r²SCAN on r²SCAN+rVV10 geometries run on clean Mo(110), intact adsorbed SiF4, coverage 0.89 per nm² (remark: at best metastable, as a reacted form is lower) finished: post-adsorption work function φ = 5.08 eV
r²SCAN on r²SCAN+rVV10 geometries run on clean W(110), reacted EtI (split into C2H5 (on W) and I (on W)), coverage 0.88 per nm² (remark: other products may be lower) finished: post-adsorption work function φ = 4.02 eV
r²SCAN on r²SCAN+rVV10 geometries run on clean RuAl(110), intact adsorbed HI, coverage 1.00 per nm² (remark: at best metastable, as a reacted form is lower) finished: post-adsorption work function φ = 4.19 eV
r²SCAN on r²SCAN+rVV10 geometries run on Ru(0001)-(2×2) with 0.25 ML of O in hcp sites, intact adsorbed NEt3, coverage 0.99 per nm² finished: post-adsorption work function φ = 4.20 eV